DFT results

PBE predicts that YbCuSiH in P4/nmm has a ρ<sub>calc</sub> of 7.92 g/cm³, an energy relative to competing phases of 53 meV/atom, a cohesive energy of 3.48 eV/atom and a density of states at the Fermi level of 0.60 per eV per atom.
rev-vdW-DF2 gives NbHS2 in R3m a ρ<sub>calc</sub> of 4.37 g/cm³ and an energy relative to competing phases of -20 meV/atom.
r2SCAN+rVV10 gives Li4CeSn2 in R-3m a ρ<sub>calc</sub> of 4.34 g/cm³, an energy relative to competing phases of 29 meV/atom, a cohesive energy of 3.05 eV/atom and a density of states at the Fermi level of 0.42 per eV per atom.
r2SCAN gives LiAgIn<sub>2</sub> in F-43m a ρ<sub>calc</sub> of 7.05 g/cm³, a cohesive energy of 2.46 eV/atom and a density of states at the Fermi level of 0.25 per eV per atom.
r2SCAN gives Ti<sub>3</sub>NiH in P4<sub>2</sub>/mmc a ρ<sub>calc</sub> of 5.37 g/cm³, an energy relative to competing phases of 105 meV/atom, a cohesive energy of 4.44 eV/atom and a density of states at the Fermi level of 0.76 per eV per atom.
rev-vdW-DF2 gives AgSn5Sb3P in R3m a ρ<sub>calc</sub> of 6.79 g/cm³ and a density of states at the Fermi level of 0.43 per eV per atom.
r2SCAN gives MgGa<sub>2</sub> in Pnma a ρ<sub>calc</sub> of 4.97 g/cm³, a cohesive energy of 2.52 eV/atom and a density of states at the Fermi level of 0.333 per eV per atom.
r2SCAN+rVV10 predicts that SrCuAs in P6<sub>3</sub>/mmc has a ρ<sub>calc</sub> of 5.69 g/cm³ and a cohesive energy of 3.99 eV/atom.
r2SCAN+D4 gives Li<sub>3</sub>ICl<sub>6</sub> in P-1 a ρ<sub>calc</sub> of 2.41 g/cm³ and an energy relative to competing phases of 37 meV/atom.
r2SCAN+rVV10 predicts that hexagonal elpasolite Cs<sub>2</sub>NaAlF<sub>6</sub> in R-3m has a ρ<sub>calc</sub> of 4.48 g/cm³, an energy relative to competing phases of -32 meV/atom and a cohesive energy of 4.67 eV/atom.
r2SCAN predicts that YNi<sub>2</sub>Zn in Fm-3m has a ρ<sub>calc</sub> of 7.41 g/cm³, an energy relative to competing phases of 190 meV/atom, a cohesive energy of 3.95 eV/atom and a density of states at the Fermi level of 0.69 per eV per atom.
r2SCAN+D4 predicts that BiTe<sub>2</sub>O<sub>5</sub>F in P2<sub>1</sub> has a ρ<sub>calc</sub> of 6.69 g/cm³.